[GGA-PBE] orthorhombic Br2Cs3O2Rb3 (space group Fmmm, orthorhombic), biaxial ε∥ = -1.5%, (001) plane: harmonic average of the effective mass of holes over crystal directions = 0.881 m_0, total energy per atom referenced to zero strain = 2.219 meV/atom, mean in-plane stress (negative in compression) = -0.608 GPa
[GGA-PBEsol] rhombohedral ordered AlP0.5As0.5 (space group R3m, rhombohedral): harmonic average of the effective mass of holes over crystal directions = 0.283 m_0, arithmetic mean of the Voigt and Reuss shear moduli = 42.49 GPa, isotropic Young's modulus in the Voigt–Reuss–Hill (VRH) scheme = 108.1 GPa, elastic constant C11 = 144.2 GPa, elastic constant C12 = 51.24 GPa
[rev-vdW-DF2] rhombohedral ScAlO3 (scandium aluminate) (space group R3m, rhombohedral), +1% uniaxial deformation along [11-20]: harmonic average of the effective mass of holes over crystal directions = 0.896 m_0, total energy per atom referenced to zero strain = 0.616 meV/atom, applied uniaxial stress (σ > 0 for tension) = 2.102 GPa
[GGA-PBE] InSe (indium monoselenide), sheet, isotropic in-plane strain of +1% (remark: doubtful): harmonic average of the effective mass of holes over crystal directions = 3.178 m_0
[LDA] Sn3GeSi2N8 (space group Pm), at 6 GPa (remark: doubtful): harmonic average of the effective mass of holes over crystal directions = 1.554 m_0
[LDA] CrPS4 (space group C2/m), -0.75% biaxial strain in the (001) plane (remark: doubtful): harmonic average of the effective mass of holes over crystal directions = 1.001 m_0
[GGA-PBEsol] rhombohedral InO4ScZn (space group R3m, rhombohedral), biaxial ε∥ = +1.5%, (11-20) plane (remark: doubtful): harmonic average of the effective mass of holes over crystal directions = 1.802 m_0
[GGA-PBE] hexagonal cadmium telluride, biaxial ε∥ = -3%, (0001) plane: harmonic average of the effective mass of holes over crystal directions = 0.165 m_0, total energy per atom referenced to zero strain = 14.64 meV/atom, mean in-plane stress (negative in compression) = -2.100 GPa [measured: unstrained CdTe (zincblende, F-43m): hole mass = 0.66 m_e]